DFT results

* tetragonal Ti<sub>4</sub>AuZn [P4/mmm]: r2SCAN elastic stiffness constant C<sub>11</sub> 212 GPa, elastic stiffness constant C<sub>12</sub> 72.5 GPa, elastic stiffness constant C<sub>13</sub> 121 GPa, elastic stiffness constant C<sub>33</sub> 154 GPa, elastic stiffness constant C<sub>44</sub> 113 GPa, elastic stiffness constant C<sub>66</sub> 64.2 GPa